DFT results

Task: estimate the r2SCAN shifted to the HSE06 gap result for La<sub>2</sub>HfN<sub>2</sub>Te<sub>2</sub> (I4/mmm).
Answer: static refractive index n(0) 3.10, optical permittivity ε<sub>opt</sub> 9.61, refractive index at a wavelength of 589 nm 3.66, double refraction at long wavelengths 0.085, 589 nm birefringence 0.300 and lowest photon energy with direct absorption coefficient α<sub>dir</sub> ≥ 1 μm⁻¹ 1.68 eV

Task: estimate the r2SCAN shifted to the HSE06 gap with spin–orbit coupling result for defect chalcopyrite CdGa<sub>2</sub>Te<sub>4</sub> (I-4).
Answer: calculated absorption edge offset above E<sub>g</sub> 0.13 eV, lowest photon energy with direct absorption coefficient α<sub>dir</sub> ≥ 10 μm⁻¹ 2.47 eV, α<sub>direct</sub> at λ = 589 nm 2.4 per μm and limiting efficiency of a 0.5-micrometre-thick solar cell based on the direct absorption spectrum 24.3 %

Task: estimate the r2SCAN+U result for Mg3Cr3O8 (R-3m).
Answer: volume dependence of the magnetic moment, ∂ln m/∂ln V 0.25 and incompressibility K 178 GPa

Task: estimate the DFT-r2SCAN result for PtSbP (P213).
Answer: platinum 5d occupation number per atom 8.8, occupied Pt 5d band center relative to the valence band maximum -4.36 eV, antimony 5s occupation number per atom 1.7, occupied Sb 5s band center relative to the valence band maximum -9.55 eV, antimony 5p occupation number per atom 3.1 and occupied Sb 5p band center relative to the valence band maximum -3.79 eV

Task: estimate the DFT-HSE06 result for AgAu<sub>7</sub>Al<sub>2</sub> (I4/mmm).
Answer: calculated energy gap 0.00 eV

Q: What does DFT-r2SCAN give for L12 TaRh<sub>3</sub>?
A: The modulus of rigidity (G) is 165 GPa, the Young's modulus E is 416 GPa, the negative ratio of transverse to axial strain is 0.26, the crystal density is 14.1 g/cc, the incompressibility K is 287 GPa and the universal anisotropy index (5G_V/G<sub>R</sub> + K<sub>V</sub>/K<sub>R</sub> − 6) is 0.32.

Task: estimate the r2SCAN+rVV10 shifted to the HSE06 gap result for Ba<sub>2</sub>SnS<sub>4</sub> (Pna2<sub>1</sub>).
Answer: static refractive index n(0) 2.21, optical permittivity ε<sub>opt</sub> 4.88, refractive index at a wavelength of 589 nm 2.31, double refraction at long wavelengths 0.020, 589 nm birefringence 0.020 and Abbe number V<sub>d</sub> 16

Measurements on YAl2Si2 (P-3m1) find a Debye temperature of 390 K (CaAl2Si2 type, polycrystal, calorimetric, sample contains up to 5% Al impurity, relaxation calorimetry).
Q: What does DFT-r2SCAN give for YAl<sub>2</sub>Si<sub>2</sub> (P-3m1) (remark: metallic, and in good metals electrons carry most of the heat)?
A: The electronic thermal conductivity LσT at 300 K (Wiedemann–Franz) is 49 W/m·K, the B/G ratio is 1.79, the v<sub>l</sub> is 6.63 km s⁻¹, the shear wave velocity is 3.75 km s⁻¹, the Debye sound velocity v<sub>D</sub> is 4.17 km s⁻¹, the θ<sub>D</sub> is 457 K and the minimum lattice thermal conductivity is 1.1 W/m·K.